Computed values

* PF3 (space group No. 40), (100) in-plane biaxial strain of +1.5%, no out-of-plane cell relaxation: GW (G₀W₀@r²SCAN) calculated E_g (direct) 10.65 eV
* Si (space group No. 12): evGW0@r²SCAN calculated E_g (direct) 1.162 eV [measured: Si (diamond, Fd-3m): smallest direct gap = 3.4 eV (approximate)]
* In6TeSe2S3 (space group P3m1): SCAN0 calculated E_g (direct) 1.497 eV, median photon energy of the optical transitions 5.885 eV
* pseudobrookite-type Al2TiO5, [001] axis strained uniaxially by +1%: HSE06 calculated E_g (direct) 4.991 eV
* Ag6AsPS8 (space group No. 6): LDA calculated E_g (direct) 0.610 eV
* wurtzite CdSe (space group No. 186), [1-100] axis strained uniaxially by -1.2%: DD-r²SCANH calculated E_g (direct) 1.888 eV [measured: unstrained CdSe (hexagonal, P63mc): band gap = 1.8 eV]
* KAuS2 (space group No. 63): HSE06 calculated E_g (direct) 2.330 eV
* C8H16N2O8S2 (space group No. 2), at p = 1.5 GPa: HSE06+D3 calculated E_g (direct) 4.630 eV
* BaSrLaTaO6 (space group No. 8), [001] axis strained uniaxially by -3%: HSE06 calculated E_g (direct) 5.390 eV, directionally averaged hole effective mass (harmonic mean) 4.016 m0, E(ε) − E(0) 7.873 meV atom⁻¹, σ (uniaxial, tension positive) -5.187 GPa
* RbLiTeBr4Cl2 (space group No. 5), cell parameters taken from CsLiTeBr4Cl2: MGGAC calculated E_g (direct) 3.274 eV
* nitronium nitrate (N2O5), at p = 2 GPa: DD-RSH-CAM calculated E_g (direct) 6.169 eV
* Rb2Na2Au2SbP (space group Pm): rev-vdW-DF2+U calculated E_g (direct) 0.813 eV